According to PET-OMAD-S (machine-learned potential), TiReMoS<sub>3</sub>Se<sub>3</sub> in Cm, #8 (remark: doubtful: it includes the strain energy of another functional's geometry) has an excess enthalpy over a mechanical mixture of Cm TiMo<sub>2</sub>S<sub>3</sub>Se<sub>3</sub> and Cm TiRe<sub>2</sub>S<sub>3</sub>Se<sub>3</sub> of -21.41 meV per atom.